Calculated properties

crystal; symmetry; functional; lowest optical phonon at the zone centre (negative if imaginary) [cm⁻¹]
HfTi2C3; P-3m1; MACE-MPA-0 (machine-learned potential); 153.8
ordered Cd0.8Zn0.2Te; Imm2, No. 44; bond-order (force field); 41.36
RuNi2Si6; I4/mmm, No. 139; PET-OMat-S (machine-learned potential); 96.38
ordered Hf0.5Ti0.5N; P-6m2, No. 187; DFT-PBE; 184.4